First-principles data

Compound	Case	Functional	Remark	As 3d5/2 BE (vs. E_vac of the adsorbate-free surface, one-point calibration to experiment) [eV]
bare GaAs(110)	surface As atom (bonded to 3 Ga, and to Pt of the adsorbate; 0.2 Å below the adsorbate-free surface's top heavy atom) beside intact adsorbed Pt(MeCp)Me3, coverage 0.74 per nm²	HSE06 ΔSCF on r²SCAN+rVV10 geometries	its lab check passed, but had no case like this; partly dissociated, with a bond stretched by over 18%; its calibration, in a metal, may not carry over	45.82